DFT results

Crystal & System & Functional & Remark & Result \\
\hline
one Pd atom replacing one Si atom 0.5 Å under the Si-terminated (112) face of MoSi2 in its tetragonal form & - & rev-vdW-DF2 & this method missed its lab check on pure metals & substitutional energy of Pd at the Si site (μ_Pd and μ_Si from the pure solids) -0.11 eV; ΔE_seg (this site minus the equivalent site at 4.4 Å depth) -2.28 eV \\
Ge in place of one Si atom 0.4 Å below the Si-terminated NbSi2(10-12) surface & - & r2SCAN+rVV10 on rescaled rev-vdW-DF2 geometries & the same calculation in rev-vdW-DF2 missed its lab check on pure metals & substitutional energy of Ge at the Si site (μ_Ge and μ_Si from the pure solids) -0.17 eV; ΔE_seg (this site minus the equivalent site at 4.1 Å depth) -0.55 eV \\
Ge substituting for one Ti atom at a depth of 4.7 Å in Si-terminated C54 TiSi2(111) & axes a < b < c & BEEF-vdW on rescaled rev-vdW-DF2 geometries & the same calculation in rev-vdW-DF2 missed its lab check on pure metals; the clean surface is partly reconstructed & substitutional energy of Ge at the Ti site (μ_Ge and μ_Ti from the pure solids) 4.39 eV \\
H_Rh defect 2.2 Å below the Rh(111) surface & H sits at the side of the vacancy, whose formation is included & rev-vdW-DF2 & this method missed its lab check on pure metals & substitution energy (H taken from gaseous ½ H2, Rh returned to solid Rh) 1.49 eV; ΔE_seg (this site minus the equivalent site at 4.3 Å depth) -0.47 eV \\
S_Mo defect 4.4 Å below the Mo(110) surface & - & r2SCAN+rVV10 on rescaled rev-vdW-DF2 geometries & the same calculation in rev-vdW-DF2 missed its lab check on pure metals & E_sub (S from H2S(g) − H2(g), Mo to Mo(s)) 1.35 eV \\
Al-terminated θ-CuAl2(001) surface with one Al atom at 2.3 Å depth replaced by In & - & RPBE on rescaled rev-vdW-DF2 geometries & the same calculation in rev-vdW-DF2 missed its lab check on pure metals & substitutional incorporation energy (In source: gaseous InH3 minus 3/2 H2, Al sink: crystalline Al) -0.94 eV; ΔE_seg (this site minus the equivalent site at 4.7 Å depth) 0.06 eV \\
Hf_Cu defect 4.1 Å below the Cu(111) surface & - & BEEF-vdW on rescaled rev-vdW-DF2 geometries & the same calculation in rev-vdW-DF2 missed its lab check on pure metals & substitutional energy of Hf at the Cu site (μ_Hf and μ_Cu from the pure solids) 0.31 eV \\
Al on Ta's site in amorphous Ta50Si20N30 & mean over sites & DFT-r2SCAN & not checked against measurements; a learned potential made the glass & energy of substitution with Al and Ta chemical potentials taken from the bulk elements 0.86 eV \\
δ-Ni2Si(100) slab in which one Ni atom 0.7 Å below the Ni-terminated surface is replaced by Ge & axes b < a < c, Ge relaxes off the site & r2SCAN+rVV10 on rescaled rev-vdW-DF2 geometries & the same calculation in rev-vdW-DF2 missed its lab check on pure metals; the clean slab may be magnetic & substitution energy ΔE_sub (Ge source: solid Ge, Ni sink: bulk ferromagnetic Ni) 0.14 eV \\
Ir(111) with one top-layer Ir atom replaced by Mg & - & r2SCAN+rVV10 on rescaled rev-vdW-DF2 geometries & the same calculation in rev-vdW-DF2 missed its lab check on pure metals & substitutional energy of Mg at the Ir site (μ_Mg and μ_Ir from the pure solids) -1.55 eV; ΔE_seg (this site minus the equivalent site at 4.4 Å depth) -0.97 eV \\
substitutional Ga at the Co site 0.9 Å below the Co/Si-terminated CoSi(100) surface & Ga relaxes off the site & r2SCAN+rVV10 on rescaled rev-vdW-DF2 geometries & the same calculation in rev-vdW-DF2 missed its lab check on pure metals; the slab may have a lower magnetic state; the clean slab may be magnetic & substitution energy of Ga for Co (Ga referenced to gas-phase GaH3 minus 3/2 H2, Co to ferromagnetic bulk Co) -0.95 eV \\
stepped Ru(10-15) slab with one N-for-Ru substitution in its topmost atomic plane & N relaxes off the site & r2SCAN+rVV10 on rescaled rev-vdW-DF2 geometries & the same calculation in rev-vdW-DF2 missed its lab check on pure metals & substitutional incorporation energy (N source: gaseous NH3 minus 3/2 H2, Ru sink: crystalline Ru) 1.12 eV; ΔE_seg (this site minus the equivalent site at 3.9 Å depth) -2.67 eV \\
iridium in place of an tantalum atom in amorphous Ru50Ta50 & mean over sites & PBEsol on r2SCAN geometries & not checked against measurements; a learned potential made the glass; only 2 sites gave a value & energy of substitution with Ir and Ta chemical potentials taken from the bulk elements -0.12 eV \\
one Pt atom filling a single Si vacancy 2.5 Å beneath the Ni/Si-terminated (111) facet of NiSi & axes b < a < c & rev-vdW-DF2 & this method missed its lab check on pure metals & substitutional energy of Pt at the Si site (μ_Pt and μ_Si from the pure solids) 1.10 eV; ΔE_seg (this site minus the equivalent site at 4.9 Å depth) -0.30 eV \\
Si-terminated ZrSi2(021) surface with one Si atom at 5.3 Å depth replaced by Sb & axes c < a < b & rev-vdW-DF2 & this method missed its lab check on pure metals & substitutional incorporation energy (Sb source: gaseous SbH3 minus 3/2 H2, Si sink: crystalline Si) -0.94 eV \\
silver in place of an ruthenium atom in amorphous Ru70Ta30 & mean over sites & RPBE on r2SCAN geometries & not checked against measurements; a learned potential made the glass & energy of substitution with Ag and Ru chemical potentials taken from the bulk elements 1.51 eV \\
antimony in place of an tantalum atom in amorphous TaN & mean over sites & RPBE on r2SCAN geometries & not checked against measurements; a learned potential made the glass & energy of substitution with Sb and Ta chemical potentials taken from the bulk elements 3.90 eV \\
one As atom filling a single Rh vacancy 2.3 Å beneath the Al/Rh-terminated (110) facet of RhAl & - & r2SCAN+rVV10 on rescaled rev-vdW-DF2 geometries & the same calculation in rev-vdW-DF2 missed its lab check on pure metals; metastable, as a structure with a displaced host atom lies lower & substitutional incorporation energy (As source: gaseous AsH3 minus 3/2 H2, Rh sink: crystalline Rh) 2.75 eV; ΔE_seg (this site minus the equivalent site at 4.3 Å depth) -0.88 eV \\
aluminum in place of an molybdenum atom in amorphous Mo2C & mean over sites & RPBE on r2SCAN geometries & not checked against measurements; a learned potential made the glass & energy of substitution with Al and Mo chemical potentials taken from the bulk elements -0.11 eV \\
Al(111) with one top-layer Al atom replaced by Mn & - & RPBE on rescaled rev-vdW-DF2 geometries & the same calculation in rev-vdW-DF2 missed its lab check on pure metals & substitution energy relative to an isolated Mn atom and bulk Al -3.39 eV; ΔE_seg (this site minus the equivalent site at 4.7 Å depth) 0.29 eV \\
C in place of one Ti atom 0.2 Å below the TiN(100) surface & C relaxes off the site & BEEF-vdW on rescaled rev-vdW-DF2 geometries & the same calculation in rev-vdW-DF2 missed its lab check on pure metals; a host atom moved far off its site & ΔE for host + CH4(g) → host with C in place of one Ti + 2 H2(g) + Ti(s) 5.99 eV \\
Ta in place of one Sc atom 2.6 Å below the Al/Sc-terminated Al3Sc(111) surface & - & rev-vdW-DF2 & this method missed its lab check on pure metals & substitutional energy of Ta at the Sc site (μ_Ta and μ_Sc from the pure solids) 0.80 eV; ΔE_seg (this site minus the equivalent site at 4.9 Å depth) -0.17 eV \\
substitutional Ag at the Al site 4.2 Å below the Al/Ni-terminated NiAl(110) surface & - & BEEF-vdW on rescaled rev-vdW-DF2 geometries & the same calculation in rev-vdW-DF2 missed its lab check on pure metals & substitutional energy of Ag at the Al site (μ_Ag and μ_Al from the pure solids) 1.80 eV \\
substitutional C at the Si site 3.4 Å below the Si/Ti-terminated TiSi(210) surface & axes b < c < a & rev-vdW-DF2 & this method missed its lab check on pure metals & ΔE for host + CH4(g) → host with C in place of one Si + 2 H2(g) + Si(s) 2.60 eV; ΔE_seg (this site minus the equivalent site at 5.0 Å depth) -0.22 eV \\
Zr on Ta's site in amorphous TaN & mean over sites & DFT-r2SCAN & not checked against measurements; a learned potential made the glass & energy of substitution with Zr and Ta chemical potentials taken from the bulk elements -1.02 eV \\
Si-terminated PtSi(011) surface with one Si atom at 3.1 Å depth replaced by P & axes b < a < c & RPBE on rescaled rev-vdW-DF2 geometries & the same calculation in rev-vdW-DF2 missed its lab check on pure metals & substitutional incorporation energy (P source: gaseous PH3 minus 3/2 H2, Si sink: crystalline Si) 1.23 eV; ΔE_seg (this site minus the equivalent site at 5.1 Å depth) 0.12 eV \\
Si-terminated Mo3Si(110) surface with one Si atom at 3.2 Å depth replaced by S & - & r2SCAN+rVV10 on rescaled rev-vdW-DF2 geometries & the same calculation in rev-vdW-DF2 missed its lab check on pure metals & E_sub (S from H2S(g) − H2(g), Si to Si(s)) 2.45 eV \\
copper in place of an nickel atom in amorphous Ni50Zr50 & mean over sites & PBEsol on r2SCAN geometries & not checked against measurements; a learned potential made the glass; only 2 sites gave a value & energy of substitution with Cu and Ni chemical potentials taken from the bulk elements 0.70 eV \\
Pd(111) with one top-layer Pd atom replaced by Ti & - & rev-vdW-DF2 & this method missed its lab check on pure metals & substitutional energy of Ti at the Pd site (μ_Ti and μ_Pd from the pure solids) -2.79 eV; ΔE_seg (this site minus the equivalent site at 4.5 Å depth) 0.58 eV \\
W_Ta defect 4.6 Å below the Ta(110) surface & - & r2SCAN+rVV10 on rescaled rev-vdW-DF2 geometries & the same calculation in rev-vdW-DF2 missed its lab check on pure metals & substitutional energy of W at the Ta site (μ_W and μ_Ta from the pure solids) -0.21 eV \\
Ge in place of one Si atom 2.6 Å below the Si-terminated MnP-type RhSi(011) surface & axes b < a < c & r2SCAN+rVV10 on rescaled rev-vdW-DF2 geometries & the same calculation in rev-vdW-DF2 missed its lab check on pure metals & substitutional energy of Ge at the Si site (μ_Ge and μ_Si from the pure solids) 0.70 eV; ΔE_seg (this site minus the equivalent site at 4.2 Å depth) 0.06 eV \\
Si-terminated IrSi(011) surface with one Si atom at 2.7 Å depth replaced by Al & axes b < a < c & BEEF-vdW on rescaled rev-vdW-DF2 geometries & the same calculation in rev-vdW-DF2 missed its lab check on pure metals & substitutional energy of Al at the Si site (μ_Al and μ_Si from the pure solids) 0.02 eV; ΔE_seg (this site minus the equivalent site at 4.5 Å depth) -0.25 eV \\